Simulation summary

1. hexagonal-diamond germanium(11-20) slab, H-passivated thin film, t = 12.0 Å: PBEsol electron affinity 3.5 eV
2. Hf3TiO8 (Fmm2, No. 42), La-on-Hf substitution (La_Hf) (8-fold site), 1 of 6 replaced: PW91 largest spin moment on one atom 0.231 μB
3. WIr3O8 (Cmmm, No. 65), neutral interstitial H (H_i), 24-atom cell, μ_i = μ_i(pure element): WC (remark: doubtful: it includes the strain energy of another functional's geometry) formation energy 0.0 eV
4. W4Ge3Si5 (Cm, No. 8): PBEsol density of states within about 0.4 eV of the Fermi level 0.177 states/eV per atom